formula & case & method & remark & result \\
\hline
aqueous cleavage of the Si-O bond of Si(C3H7)(OH)2-OSiH3 (a cluster model of a low-k film or a silane's monolayer) by F⁻ & 3 extra explicit H2O, [etchant] = 1 M, associative pathway & PBE0-D3(BJ)/SMD//B3LYP-D4 & this method missed its lab check & overall free-energy barrier ΔG‡ (25 °C, largest climb from the reactants or any earlier minimum) 70.7 kJ/mol; common logarithm of the transition-state theory (TST) rate per bond per second in 1 molar etchant at 25 °C 0.4 \\
cleavage of the Ge–Si bond by aqueous F⁻ in the Ge(SiH$_{3}$)(OH)$_{2}$-SiH$_{3}$ cluster model of SiGe & 4 extra explicit H2O, [etchant] = 1 M, associative pathway & ωB97M-V/SMD//B3LYP-D4 & this method missed its lab check; ωB97M-V's barriers for Ge and SiGe are far above those from measured etch rates & overall free-energy barrier ΔG‡ (25 °C, largest climb from the reactants or any earlier minimum) 132.7 kJ/mol; common logarithm of the transition-state theory (TST) rate per bond per second in 1 molar etchant at 25 °C -10.5; Eyring log(k$_{2}$/M⁻¹ s⁻¹) per bond at 25 °C and infinite dilution -10.5 \\
oxidation of the Si-H bond in the SiGe cluster model Si(GeH$_{3}$)F$_{2}$-H by aqueous peracetic acid & with 3 extra water molecules treated explicitly, 1 mol L⁻¹ etchant, oxidation via a multistep mechanism & r2SCAN-D4/SMD//B3LYP-D4 & this method missed its lab check & overall free-energy barrier ΔG‡ (25 °C, largest climb from the reactants or any earlier minimum) 25.2 kJ/mol; common logarithm of the transition-state theory (TST) rate per bond per second in 1 molar etchant at 25 °C 8.4 \\
H$_{3}$PO$_{4}$-mediated Si–N bond scission in the SiBN model cluster Si(NH$_{2}$)$_{3}$-NHBH$_{2}$ in water & 3 extra explicit H2O, [etchant] = 1 M, associative pathway & ωB97M-V/C-PCM//B3LYP-D4 & this method missed its lab check; probably overstates the barrier, as another protonated group would leave first; ωB97M-V's Si-N barriers are far below those from measured etch rates & overall free-energy barrier ΔG‡ (25 °C, largest climb from the reactants or any earlier minimum) 113.1 kJ/mol; common logarithm of the transition-state theory (TST) rate per bond per second in 1 molar etchant at 25 °C -7.0 \\
aqueous oxidation of the Si-Ge bond of SiH-Ge at a corner of a ten-atom cage cut from silicon and capped with H, as on a (111) face, with Si elsewhere (a cluster model of SiGe) by H2O2 & with 3 extra water molecules treated explicitly, 1 mol L⁻¹ etchant, oxidation via a multistep mechanism & ωB97M-V/C-PCM//B3LYP-D4 & this method missed its lab check; ωB97M-V's barriers for Ge and SiGe are far above those from measured etch rates & overall free-energy barrier ΔG‡ (25 °C, largest climb from the reactants or any earlier minimum) 148.2 kJ/mol; common logarithm of the transition-state theory (TST) rate per bond per second in 1 molar etchant at 25 °C -13.2 \\
the aqueous cleavage of the Si-N bond of Si(OH)3-NHSiF3 (a cluster model of silicon nitride) by HF & 3 further explicit waters, etchant at 1 mol/L, an alternative to the lowest path found, associative path & ωB97M-V/C-PCM//B3LYP-D4 & this method missed its lab check; ωB97M-V's Si-N barriers are far below those from measured etch rates & overall free-energy barrier ΔG‡ (25 °C, largest climb from the reactants or any earlier minimum) 64.9 kJ/mol \\
Si-N bond scission by aqueous HF in Si(NH$_{2}$)$_{2}$(OH)-N(SiH$_{3}$)$_{2}$ (a model cluster for Si3N4) & 3 extra explicit H2O, [etchant] = 1 M, associative pathway & r2SCAN-D4/SMD//B3LYP-D4 & this method missed its lab check; probably overstates the barrier, as another protonated group would leave first; another path, with a much lower barrier, may be taken instead; ωB97M-V's Si-N barriers are far below those from measured etch rates & overall free-energy barrier ΔG‡ (25 °C, largest climb from the reactants or any earlier minimum) 65.8 kJ/mol; common logarithm of the transition-state theory (TST) rate per bond per second in 1 molar etchant at 25 °C 1.3 \\
HF-assisted hydrolysis of the Ge–Ge bond in the germanium cluster model Ge(GeH$_{3}$)(OH)$_{2}$-GeH$_{3}$ in aqueous solution & reactants plus 3 explicit H2O, etchant conc. 1 M, direct non-adduct route & ωB97M-V/C-PCM//B3LYP-D4 & this method missed its lab check; ωB97M-V's barriers for Ge and SiGe are far above those from measured etch rates & overall free-energy barrier ΔG‡ (25 °C, largest climb from the reactants or any earlier minimum) 166.5 kJ/mol; common logarithm of the transition-state theory (TST) rate per bond per second in 1 molar etchant at 25 °C -16.4 \\
aqueous cleavage of the Hf-O bond of Hf(OH)3-OY(OH)2(H2O) (a cluster model of doped or mixed HfO2) by water & 3 extra explicit H2O, pure water, hydrolysis reaction & ωB97M-V/C-PCM//B3LYP-D4 & this method missed its lab check; the metal has fewer neighbors than in many solids, so may react far more easily than its film; the metal may hold too few waters; ωB97M-V's barriers on metals are below measured ones; forms with a further bridge, which can be much lower, were left out & overall free-energy barrier ΔG‡ (25 °C, largest climb from the reactants or any earlier minimum) 96.6 kJ/mol; common logarithm of the transition-state theory (TST) rate per bond per second in pure water at 25 °C -4.1 \\
cleavage of the Si–Si bond in the Si cluster model Si(SiH$_{3}$)$_{2}$(OH)-SiH$_{3}$ by aqueous HF$_{2}$⁻ & 3 extra explicit H2O, [etchant] = 1 M, associative pathway & DLPNO-CCSD(T)/CBS//B3LYP-D4 plus ωB97M-V/SMD solvation & this method missed its lab check; rough, as its top isn't a saddle & overall free-energy barrier ΔG‡ (25 °C, largest climb from the reactants or any earlier minimum) 85.2 kJ/mol; common logarithm of the transition-state theory (TST) rate per bond per second in 1 molar etchant at 25 °C -2.1 \\
Br$_{2}$-induced oxidation in water of the In–P linkage in an InCl$_{2}$(H$_{2}$O)–PH$_{2}$ cluster representing InP & with 3 extra water molecules treated explicitly, 1 mol L⁻¹ etchant, oxidation via a multistep mechanism & r2SCAN-D4/SMD//B3LYP-D4 & this method missed its lab check; rough, as its top isn't a saddle; the metal has fewer neighbors than in many solids, so may react far more easily than its film; the metal may hold too few waters; ωB97M-V's barriers on metals are below measured ones & overall free-energy barrier ΔG‡ (25 °C, largest climb from the reactants or any earlier minimum) 27.8 kJ/mol; common logarithm of the transition-state theory (TST) rate per bond per second in 1 molar etchant at 25 °C 7.9 \\
HCl-mediated Al–O bond scission in the Al$_{2}$O$_{3}$ model cluster Al(OH)F(H$_{2}$O)-OAl(OH)$_{2}$(H$_{2}$O) in water & microsolvated by 3 additional H2O, c(preassociated etchant) = 1 mol/L, entering ligand first adds to the metal center & LC-ωPBE-D3(BJ)/SMD//B3LYP-D4 & this method missed its lab check; the metal has fewer neighbors than in many solids, so may react far more easily than its film; the metal may hold too few waters; ωB97M-V's barriers on metals are below measured ones; forms with a further bridge, which can be much lower, were left out & overall free-energy barrier ΔG‡ (25 °C, largest climb from the reactants or any earlier minimum) 70.6 kJ/mol; log10 of the per-bond transition state theory rate in s⁻¹ at 25 °C with 1 M preformed etchant complex 0.4 \\
rupture of the B–O bond of BF$_{2}$-OSi(OH)$_{3}$ (a molecular model of borosilicate glass) by the OH⁻ anion in water & associative alternative to the lowest reaction path identified, at 1 M etchant with 3 more explicit waters & DLPNO-CCSD(T)/CBS//B3LYP-D4 plus ωB97M-V/SMD solvation & this method missed its lab check; rough, as a constrained structure stands in for a saddle & overall free-energy barrier ΔG‡ (25 °C, largest climb from the reactants or any earlier minimum) 104.3 kJ/mol \\
aqueous cleavage of the Si-C bond of Si(OH)3-CH=CH2 (a cluster model of a low-k film, as made or after a plasma) by OH⁻ & 3 extra explicit H2O, [etchant] = 1 M, associative pathway & r2SCAN-D4/SMD//B3LYP-D4 & this method missed its lab check; B3LYP-D4 and ωB97M-V disagree, so the saddle may be misplaced & overall free-energy barrier ΔG‡ (25 °C, largest climb from the reactants or any earlier minimum) 114.0 kJ/mol; common logarithm of the transition-state theory (TST) rate per bond per second in 1 molar etchant at 25 °C -7.2 \\
aqueous-phase hydrolysis of the In-Sb linkage by H$_{3}$O⁺ in the InCl$_{2}$(H$_{2}$O)-SbH$_{2}$ cluster representing InSb & hydrolysis reaction, 3 additional explicit waters, etchant concentration 1 mol/L & ωB97M-V/C-PCM//B3LYP-D4 & this method missed its lab check; the metal has fewer neighbors than in many solids, so may react far more easily than its film; the metal may hold too few waters; ωB97M-V's barriers on metals are below measured ones & overall free-energy barrier ΔG‡ (25 °C, largest climb from the reactants or any earlier minimum) 125.2 kJ/mol; common logarithm of the transition-state theory (TST) rate per bond per second in 1 molar etchant at 25 °C -9.1 \\
aqueous cleavage of the Si-O bond of Si(OH)3-OCH3 (a cluster model of deposited SiO2) by acid hydrolysis with H3O⁺ & 3 extra explicit H2O, [etchant] = 1 M, associative pathway & DLPNO-CCSD(T)/CBS//B3LYP-D4 plus ωB97M-V/SMD solvation & this method missed its lab check; probably too high, as the hydronium must stay beside the bond & overall free-energy barrier ΔG‡ (25 °C, largest climb from the reactants or any earlier minimum) 71.4 kJ/mol; common logarithm of the transition-state theory (TST) rate per bond per second in 1 molar etchant at 25 °C 0.3 \\
Si-N hydrolysis in SiF$_{3}$-N(SiH$_{3}$)$_{2}$ (SiN cluster model, aqueous, F⁻-assisted) & associative alternative to the lowest reaction path identified, at 1 M etchant with 3 more explicit waters & PBE0-D3(BJ)/SMD//B3LYP-D4 & this method missed its lab check; ωB97M-V's Si-N barriers are far below those from measured etch rates & overall free-energy barrier ΔG‡ (25 °C, largest climb from the reactants or any earlier minimum) 66.3 kJ/mol \\
the aqueous cleavage of the Si-C bond of Si(OH)3-CH(SiH3)2 (a cluster model of SiC or SiCO) by HF & 3 further explicit waters, etchant at 1 mol/L, associative path & LC-ωPBE-D3(BJ)/SMD//B3LYP-D4 & this method missed its lab check & overall free-energy barrier ΔG‡ (25 °C, largest climb from the reactants or any earlier minimum) 147.7 kJ/mol; common logarithm of the transition-state theory (TST) rate per bond per second in 1 molar etchant at 25 °C -13.1 \\
the aqueous cleavage of the Si-O bond of Si(OSiH3)2(OH)-OSiH3 (a cluster model of SiO2) by water (helped by H2SO4) & 3 further explicit waters, etchant at 1 mol/L, its parts already together, associative path & PBE0-D3(BJ)/SMD//B3LYP-D4 & this method missed its lab check & overall free-energy barrier ΔG‡ (25 °C, largest climb from the reactants or any earlier minimum) 77.6 kJ/mol; log10 of the per-bond transition state theory rate in s⁻¹ at 25 °C with 1 M preformed etchant complex -0.8 \\
Si–N bond cleavage in the silicon nitride cluster model Si(NHSiH$_{3}$)$_{2}$(OH)-NHSiH$_{3}$ by F⁻ with NH$_{4}$⁺ in aqueous solution & 1 M pre-complexed etchant, +3 explicit H2O, associative route & ωB97M-V/C-PCM//B3LYP-D4 & this method missed its lab check; a lower path may exist; ωB97M-V's Si-N barriers are far below those from measured etch rates & overall free-energy barrier ΔG‡ (25 °C, largest climb from the reactants or any earlier minimum) 90.0 kJ/mol; log10 of the per-bond transition state theory rate in s⁻¹ at 25 °C with 1 M preformed etchant complex -3.0 \\
cleavage of the Zr–O bond by aqueous F⁻ in the ZrF$_{3}$-OZr(OH)$_{3}$ cluster model of ZrO$_{2}$ & 3 extra explicit H2O, [etchant] = 1 M, incoming ligand coordinates to the metal first & ωB97M-V/C-PCM//B3LYP-D4 & this method missed its lab check; the metal has fewer neighbors than in many solids, so may react far more easily than its film; the metal may hold too few waters; ωB97M-V's barriers on metals are below measured ones; forms with a further bridge, which can be much lower, were left out & overall free-energy barrier ΔG‡ (25 °C, largest climb from the reactants or any earlier minimum) 81.3 kJ/mol; common logarithm of the transition-state theory (TST) rate per bond per second in 1 molar etchant at 25 °C -1.4 \\
the aqueous cleavage of the Si-O bond of SiF2-O in the ring SiF2O(SiH2O)2 (a cluster model of strained SiO2) by HF with H3O⁺ & 3 further explicit waters, etchant at 1 mol/L, its parts already together, associative path & ωB97M-V/SMD//B3LYP-D4 & this method missed its lab check & overall free-energy barrier ΔG‡ (25 °C, largest climb from the reactants or any earlier minimum) 58.4 kJ/mol; log10 of the per-bond transition state theory rate in s⁻¹ at 25 °C with 1 M preformed etchant complex 2.6 \\
H$_{2}$O$_{2}$-induced oxidation in water of the Ge–Si linkage in a Ge(SiH$_{3}$)$_{3}$–SiH$_{3}$ cluster representing SiGe & etchant conc. 1 M, single-step oxidation, 3 added explicit H₂O & r2SCAN-D4/SMD//B3LYP-D4 & this method missed its lab check; ωB97M-V's barriers for Ge and SiGe are far above those from measured etch rates & overall free-energy barrier ΔG‡ (25 °C, largest climb from the reactants or any earlier minimum) 94.2 kJ/mol; common logarithm of the transition-state theory (TST) rate per bond per second in 1 molar etchant at 25 °C -3.7 \\
Si–Ge bond cleavage in Si(GeH$_{3}$)(OH)$_{2}$-GeH$_{3}$ (a cluster model of SiGe) by HF$_{2}$⁻ in aqueous solution & no further explicit waters, etchant at 1 mol/L, associative path & PBE0-D3(BJ)/SMD//B3LYP-D4 & this method missed its lab check; with so few waters the separated reactants lie too high, so the etchant seems too reactive; ωB97M-V's barriers for Ge and SiGe are far above those from measured etch rates & overall free-energy barrier ΔG‡ (25 °C, largest climb from the reactants or any earlier minimum) 45.1 kJ/mol; common logarithm of the transition-state theory (TST) rate per bond per second in 1 molar etchant at 25 °C 4.9 \\